First-principles data

Formula; Case; Functional; Remark; Result
InGaZnO₄ (R3m) doped with antimony to 7.7×10²⁰ atoms/cm³ (6.25% of the gallium sites); crystal with Ga and Zn in separate layers, periodic array of neutral dopants, at the undoped r2SCAN lattice, site symmetry 3m, no spin-orbit coupling; TASK on r2SCAN geometries; "not checked against measurements; another form is close in energy, and other methods may prefer it"; "theoretical average energy of the dopant-induced band in the gap above E_v 1.91 eV; theoretical energy of the in-gap impurity band bottom with respect to the valence band edge 1.71 eV; theoretical upper edge of the in-gap impurity band relative to the VBM 1.96 eV; fractional occupation of the impurity band in the band gap 100 %; degree of localisation on Sb of the impurity band in the gap 32 %; degree of localisation of the in-gap impurity band on the atoms neighbouring Sb 49 %"
SiGe:Se (F-43m, N_Se = 3.7×10²⁰ cm⁻³, 1.56% of Si sites); ordered alloy, periodic array of neutral dopants, at the undoped r2SCAN lattice, site symmetry -43m, no spin-orbit coupling; TASK on r2SCAN geometries; "not checked against measurements; its carriers are neither clearly free nor bound"; "theoretical average energy of the dopant-induced band in the gap above E_v 0.88 eV; theoretical energy of the in-gap impurity band bottom with respect to the valence band edge 0.50 eV; theoretical upper edge of the in-gap impurity band relative to the VBM 1.01 eV; fractional occupation of the impurity band in the band gap 98 %; degree of localisation on Se of the impurity band in the gap 12 %; degree of localisation of the in-gap impurity band on the atoms neighbouring Se 44 %"
Sb_Ga-substituted α-Ga₂O₃ (R-3c) at an Sb fraction of 1.56% on the Ga site, 6.5×10²⁰ cm⁻³; periodic array of neutral dopants, at the undoped r2SCAN lattice, no spin-orbit coupling; LAK on r2SCAN geometries; not checked against measurements; "theoretical average energy of the dopant-induced band in the gap above E_v 2.68 eV; theoretical energy of the in-gap impurity band bottom with respect to the valence band edge 2.61 eV; theoretical upper edge of the in-gap impurity band relative to the VBM 2.70 eV; fractional occupation of the impurity band in the band gap 100 %; degree of localisation on Sb of the impurity band in the gap 36 %; degree of localisation of the in-gap impurity band on the atoms neighbouring Sb 52 %"